Q: What does DFT (r2SCAN) give for La12Mn3Al4Se28 (P1)?
A: The formation enthalpy is -1.86 eV per atom.

Q: What does G0W0@r2SCAN, before the exciton give for orthorhombic calcium zirconate?
A: The calculated E$_g$ (G0W0, no excitonic correction) is 6.27 eV.

Task: estimate the r2SCAN+U result for interstitial Al in Ba2NiUO6 (Fm-3m) (remark: with the framework broken).
Answer: binding energy for single-Al insertion 1.34 eV

Q: What does DFT (r2SCAN) give for ZrPtAl (P-62m)?
A: The elongation of the Wulff shape is 1, the ECS flatness is 1.02, the Wulff area fraction of the main facet family is 46 %, the weighted surface energy γ̄ (Wulff shape) is 1.862 J/m^2, the formation energy at a particle size of 5 nm is -0.884 eV per atom and the Wulff shape sphericity Ψ is 0.96.

Task: estimate the DFT (r2SCAN) result for the (102) surface of Y2TlPb3 (Amm2).
Answer: surface energy per unit area 0.71 J/m^2

Task: estimate the r2SCAN+U+rVV10 result for chromium(II) phosphate (P2$_1$/c).
Answer: bulk modulus K 107 GPa

Q: What does r2SCAN+rVV10 give for GaInCuAgTe$_4$ (I$\bar{4}$)?
A: The ρ is 6.00 g/cm^3, the ΔE vs. competing phases is 5 meV atom⁻¹ and the crystal binding energy relative to isolated atoms is 3.19 eV per atom.

Task: estimate the DFT (PBEsol) result for GaY$_2$Te (P6$_3$/mmc).
Answer: formation enthalpy -0.90 eV per atom

Q: What does r2SCAN+rVV10 give for the (211) face of V$_4$Mn$_3$GdO$_{12}$ (Im$\bar{3}$)?
A: The surface energy per unit area is 1.66 J/m^2.

Task: estimate the hybrid DFT (HSE06) result for GaMg$_2$SbN$_4$ (Pmn2$_1$).
Answer: calculated smallest valence-to-conduction band separation at the same k-point 2.64 eV

Q: What does DFT (r2SCAN) give for a chlorine interstitial in Cu$_4$UThSi$_4$ (P4/mmm)?
A: The effective volume of one added chlorine atom is 27.5 Å^3 and the M$_{tot}$(host cell + one Cl atom) − M$_{tot}$(host cell) is 16.62 μ_B.

Q: What does DFT (r2SCAN) give for the (101) face of Ag$_6$SiO$_8$S (I4$_1$/amd)?
A: The surface energy per unit area is 0.49 J/m^2.

Q: What does r2SCAN+rVV10 give for ZrK$_2$Te$_3$ (P2$_1$/c)?
A: The ρ is 4.29 g/cm^3, the ΔE vs. competing phases is 10 meV atom⁻¹ and the crystal binding energy relative to isolated atoms is 3.76 eV per atom.

Task: estimate the the study of doping limits (r2SCAN+rVV10, against HSE06's band edges) result for HgCu$_2$GeTe$_2$Se$_2$ (C2).
Answer: E$_{CBM}$ − E$_{pin}$ for n-type doping 0.023 eV and p-type pinning energy relative to the VBM -0.13 eV

Q: What does HSE06+D3 give for HgCuTe$_2$ (I$\bar{4}$2d)?
A: The calculated energy gap is 0.00 eV.

Task: estimate the DFT (r2SCAN) result for Au$_5$Sr (P6/mmm).
Answer: magnetic moment 0.00 Bohr magnetons per atom